## LaNpF6 (space group Amm2)
r2SCAN+U results
mean Bader basin volume (La): 16.8 Å³
mean Bader basin volume (Np): 17.3 Å³
mean Bader basin volume (F): 12.4 Å³

## Ba₂O₁₈Te₃V₄ (space group C2/c)
r²SCAN results
mean Bader basin volume (Ba): 24.1 Å³
mean Bader basin volume (V): 7.4 Å³
mean Bader basin volume (Te): 17.3 Å³
mean Bader basin volume (O): 15.6 Å³

## F₄O₅Sr₃Ti₂ (space group I4/mmm)
r²SCAN results
mean Bader basin volume (Sr): 15.9 Å³
mean Bader basin volume (Ti): 6.7 Å³
mean Bader basin volume (O): 13.1 Å³
mean Bader basin volume (F): 12.2 Å³

## InRh₂Sn (space group I4/mmm)
r²SCAN results
mean Bader basin volume (Rh): 17.8 Å³
mean Bader basin volume (In): 14.8 Å³
mean Bader basin volume (Sn): 16.3 Å³

## CoSe₄V (space group Cm)
r2SCAN+rVV10 results
mean Bader basin volume (Co): 10.1 Å³
mean Bader basin volume (V): 9.2 Å³
mean Bader basin volume (Se): 24.1 Å³

## GaIr₂Ni (space group Fm3̄m)
r²SCAN results
mean Bader basin volume (Ir): 16.9 Å³
mean Bader basin volume (Ni): 9.4 Å³
mean Bader basin volume (Ga): 9.5 Å³

## C₂H₇K₂NO₁₃V₂ (space group P1̄)
r2SCAN+U+rVV10 results
mean Bader basin volume (K): 19.9 Å³
mean Bader basin volume (V): 6.5 Å³
mean Bader basin volume (C): 6.3 Å³
mean Bader basin volume (O): 14.5 Å³
mean Bader basin volume (N): 12.4 Å³
mean Bader basin volume (H): 3.2 Å³

## Hf₃Sn (space group P6₃/mmc)
r²SCAN results
mean Bader basin volume (Hf): 19.5 Å³
mean Bader basin volume (Sn): 27.4 Å³

## Al₃Ru₄Ti (space group I4/mmm)
r²SCAN results
mean Bader basin volume (Ti): 8.7 Å³
mean Bader basin volume (Ru): 21.0 Å³
mean Bader basin volume (Al): 5.3 Å³

## C₁₁H₁₄O₅ (space group P2₁)
r2SCAN+rVV10 results
mean Bader basin volume (C): 9.0 Å³
mean Bader basin volume (H): 5.6 Å³
mean Bader basin volume (O): 15.1 Å³

## Ga₂MgPd₂ (space group P4/mbm)
r²SCAN results
mean Bader basin volume (Mg): 6.3 Å³
mean Bader basin volume (Pd): 21.4 Å³
mean Bader basin volume (Ga): 14.5 Å³

## CdGd₂In₂LaMg₃ (space group Amm2)
r²SCAN results
mean Bader basin volume (La): 26.3 Å³
mean Bader basin volume (Gd): 22.6 Å³
mean Bader basin volume (Mg): 10.1 Å³
mean Bader basin volume (Cd): 49.2 Å³
mean Bader basin volume (In): 44.6 Å³

## Cl₆CsHgNb (space group P312)
r2SCAN+rVV10 results
mean Bader basin volume (Cs): 38.9 Å³
mean Bader basin volume (Hg): 39.5 Å³
mean Bader basin volume (Nb): 11.0 Å³
mean Bader basin volume (Cl): 31.8 Å³

## B₂DyOs (space group Pnma)
r²SCAN results
mean Bader basin volume (Dy): 13.9 Å³
mean Bader basin volume (Os): 18.1 Å³
mean Bader basin volume (B): 8.7 Å³

## K₂O₁₂W₃Zr (space group R3̄m)
r²SCAN results
mean Bader basin volume (K): 23.6 Å³
mean Bader basin volume (Zr): 10.1 Å³
mean Bader basin volume (W): 8.6 Å³
mean Bader basin volume (O): 15.7 Å³

## MoNiP (space group Pnma)
r²SCAN results
mean Bader basin volume (Mo): 13.1 Å³
mean Bader basin volume (Ni): 10.0 Å³
mean Bader basin volume (P): 13.4 Å³